α-GaN, $\mathrm{H_{i}}$, charge 0, spin 1/2, about C3v symmetry, nucleus: Ga with 4 N at 1.94 to 1.95 Å, 4.06 Å from the atom with the most spin, mean of 3 alike by HSE06 hybrid DFT (remark: this charge is never the stable one; the isotropic part lacks core polarization) -> isotropic ⁶⁹Ga hyperfine coupling a 78.9 MHz, axial ⁶⁹Ga hyperfine coupling b (A∥ = a + 2b) 6.79 MHz
reaction Ru(acac)(CO)2* → Ru(acac)(CO)* + CO* on Al-terminated RuAl(100), acac: acetylacetonate by RPBE//rev-vdW-DF2 (remark: this method puts whole depositions too far uphill) -> reaction energy (each species adsorbed separately) 0.94 eV
monoclinic HfO2 [P21/c], B on Hf's site, net spin 1 μB at charge 0 and 0 μB at charge -1 by HISS (remark: it has rearranged away from the named sites; the host also self-traps holes; such values missed their lab check) -> vertical photoionization energy (hole release from charge 0) 2.93 eV
aqueous-phase Si–Ge bond scission by OH⁻ in the Si(OSiH$_3$)(GeH$_3$)$_2$-GeH$_3$ model cluster for SiGe under native oxide, 3 additional explicit water molecules, 1 M etchant, associative mechanism by r²SCAN-D4/SMD//B3LYP-D4 (remark: this method missed its lab check) -> Gibbs energy of the reactant complex relative to the separated reactants (25 °C) 34.0 kJ/mol, Gibbs energy of the first intermediate relative to the separated reactants (adduct, 25 °C) 4.9 kJ/mol, Gibbs energy of the second transition state relative to the separated reactants (Si-Ge breaks, 25 °C) 10.1 kJ/mol, Gibbs energy of the second intermediate relative to the separated reactants (with the bond broken and a new group on the center, 25 °C) -11.1 kJ/mol, Gibbs energy of the third transition state relative to the separated reactants (H transfer, 25 °C) -13.6 kJ/mol, Gibbs energy of the product complex relative to the separated reactants (25 °C) -89.3 kJ/mol
the gas-phase dissociative ionization e⁻ + BH3(thf) → BH3⁺ + THF + 2 e⁻, thf: tetrahydrofuran by B2GP-PLYP-D3(BJ)//ωB97X-D3(BJ) (remark: not checked against measurements) -> thermochemical threshold energy at 0 K 12.67 eV
free pair of neutral ruthenium and platinum atoms, pair energy minus the sum of the isolated-atom energies, lowest state found by scalar-relativistic PBE0 (remark: not checked against measurements; lacks spin-orbit coupling, which matters here) -> interaction energy (1.8 Å apart) 1.757 eV, interaction energy (2 Å apart) -2.008 eV, interaction energy (2.2 Å apart) -3.066 eV
3-layer stack of BN in Ab Ca Ab stacking, site order: bottom to top, uppercase = anion by optB86b-vdW (remark: not checked against measurements) -> spacing between the facing atomic planes of layers 1 and 2 (from the bottom) 3.256 Å, spacing between the facing atomic planes of layers 2 and 3 (from the bottom) 3.256 Å
clean Ru(0001) surface, band of the Ru-N stretch of NH2 bonded to N and Ru (mixed with the skeletal bend at NH bonded to N and two Ru; one mode per cell) at the reacting site after the step N2H4 → NHNH2* + H* (N2H4 dissociates at a bond to H), cell covering 1.0 square nanometres by rev-vdW-DF2 (remark: the product may have lower forms) -> mean length of the stretching bonds 2.173 Å
4H-SiC [P63mc], As on Si's site, 4H polytype, quasi-cubic (k) Si site, charge +1, no free-carrier scattering, 1e20 defects/cm³, 300 K, relaxation-time approximation by PBEsol (partly with r²SCAN force constants) + T-matrix and Boltzmann transport (remark: the same calculation in r2SCAN missed its lab check on dopants that give free carriers; the defect's scattering is probably a little low) -> phonon frequency (below which 50% of the heat is carried) 3.2 THz, phonon mean free path (below which 50% of the heat is carried) 900 nm
a-InGaZnO (In:Ga:Zn = 5:1:6), O atom (bonded to 1 In, 1 Ga and 2 Zn at 1.83 to 2.34 Å), pristine, quenched model 2 by HSE06 on r²SCAN geometries (remark: such values missed their lab check; a learned potential made the glass) -> quadrupole coupling C_Q of ¹⁷O -1.90 MHz
amorphous InGaZnO$_4$ generated with a cooling rate of 3 K/ps, Ga atom (bonded to 4 O; 2.94 Å from the defect) at an O vacancy (charge +2; the missing O was bonded to 2 In and 1 Zn; nearest metals In at 2.2 Å, Zn at 2.5 Å, Ga at 2.9 Å, In at 3.4 Å and Zn at 3.5 Å) by HSE06 on r²SCAN geometries (remark: such values missed their lab check; a learned potential made the glass) -> quadrupole coupling C_Q of ⁷¹Ga -15.1 MHz
clean Mo(110) surface, B atom (in B2H5; bonded to 3 H and B, and to 2 Mo of the surface) of reacted B2H6 (split into B2H5 (on Mo) and H (on Mo)), θ = 0.89 nm⁻² by PBEsol ΔSCF on r²SCAN+rVV10 geometries (remark: not checked against measurements; other products may be lower) -> core-level B 1s binding-energy shift (relative to B bonded to 4 H and B in gaseous B2H6, after adding the adsorbate-free surface's work function) -3.35 eV